Calculated properties

V-Co-Ir compound V₃Co₂Ir (C2/m) by r2SCAN meta-GGA → average distance d_avg from Ir to the 12 nearest atoms 2.610 Å, average distance d_avg from Co to the 12 nearest atoms 2.575 Å
Ir-Rh-Co compound Ir₂RhCo₂ (Cmcm) by DFT (PBEsol) → average distance d_avg from Ir to the 12 nearest atoms 2.606 Å
Ta-Ni-Ir compound Ta₄Ni₇Ir (C2/m) by r2SCAN meta-GGA → average distance d_avg from Ir to the 12 nearest atoms 2.635 Å, average distance d_avg from Ni to the 12 nearest atoms 2.648 Å